Formula, Symmetry, Theory, Result
SrIr4B4, P42/n, r²SCAN, permittivity at 633 nm (ε1) 10; permittivity at 633 nm (ε2) 17
Al3AuNiPdZr3, P-6, r²SCAN, theoretical band gap with spin-orbit coupling 0.00 eV
C12H12BIN8Pb, P-1, r2SCAN+rVV10, mean Bader charge (Pb) 1.27 e; mean Bader charge (B) 2.32 e; mean Bader charge (C) 0.61 e; mean Bader charge (N) -1.44 e; mean Bader charge (H) 0.11 e; mean Bader charge (I) -0.68 e
CaIrPd, Imma, r²SCAN, width of hyperbolic range 0.00 eV; mean interband ε2 from 800 to 2500 nm 39
InMgSr, C2/m, r²SCAN, permittivity at 633 nm (ε1) -8.1; permittivity at 633 nm (ε2) 18
Nb2O14S3, Pna21, HSE06, theoretical band gap 4.75 eV
Mg5MnAg6, Immm, r²SCAN, volume 17.8 Å³/atom
Mn4O24P7, P-1, HSE06, theoretical least direct gap 2.19 eV
GeRh2Sb, Pmc21, r²SCAN, volume 17.0 Å³/atom
Ni2PdPt8, C2/m, r²SCAN, magnetisation 0.32 T; spin polarisation at Fermi level -21 %
MgNi4Zn8, I4/mmm, r²SCAN, quadrupole coupling size (Ni) 12.2 MHz; highest NQR line (Ni) 6.17 MHz
Rh4Sc5Y, P4/mmm, r²SCAN, states at the Fermi level 0.68 per eV per atom
BaTmPuO6, P-31c, r²SCAN, electron density of states mass 14 m_e; effective density of conduction states at 300 K 1.2e+21 per cm³; distance to the next conduction band of its spin 0.00 eV; distance to the conduction bottom of the other spin 0.16 eV; hole mass 3.9 m_e; hole density of states mass 2.5 m_e
BBa2Pt6Sn, R-3m, r²SCAN, interband ε2 (3 eV) 9.7; interband ε2 (5 eV) 5.8
NaBa2AmO6, Fm-3m, r²SCAN, "electrons per atom (filled shells, Ba 5p) 5.9; band centre from the valence band top (filled shells, Ba 5p) -11.57 eV; electrons per atom (filled shells, Am 6d) 1.7; band centre from the valence band top (filled shells, Am 6d) -3.77 eV; electrons per atom (filled shells, Am 5f) 5.9; band centre from the valence band top (filled shells, Am 5f) -1.74 eV"
Dy2O11Te4, C2/c, r²SCAN, elastic constant (C46) -13.5 GPa